PET-OMAD-S (machine-learned potential) gives Cd2Zn3Ga3 (space group R32) a lowest optical phonon frequency at Γ (imaginary shown as negative) of 34.05 cm⁻¹.
HSE06+D3(BJ) gives C12H4Br4O2 (space group P2_1/c, monoclinic) (at 4 GPa) a lowest optical phonon frequency at Γ (imaginary shown as negative) of 47.33 cm⁻¹.
rVV10 gives C5H13Cl3N2Cd (space group P2_1, monoclinic) a lowest optical phonon frequency at Γ (imaginary shown as negative) of 27.24 cm⁻¹.
PET-OMAD-S (machine-learned potential) gives Al3Ga4P2As5 (space group R3m, rhombohedral) a lowest optical phonon frequency at Γ (imaginary shown as negative) of 36.41 cm⁻¹.
PBEsol gives TiCe2O6 (space group P-3m1, trigonal) a lowest optical phonon frequency at Γ (imaginary shown as negative) of -253.7 cm⁻¹.
PET-OMat-S (machine-learned potential) predicts that NiPb2F6 (space group P-3m1, trigonal) has a lowest optical phonon frequency at Γ (imaginary shown as negative) of -127.9 cm⁻¹.
PBEsol gives Al2Lu3Y3N (space group Fmm2, orthorhombic) a lowest optical phonon frequency at Γ (imaginary shown as negative) of 34.62 cm⁻¹.
LDA predicts that a free-standing 2D crystal of HfS2 has a lowest optical phonon frequency at Γ (imaginary shown as negative) of 154.0 cm⁻¹.